When Mg4SnSi3N8 (P3m1) is calculated with MACE-MPA-0 (machine-learned potential), the E_f is -0.76 eV atom⁻¹.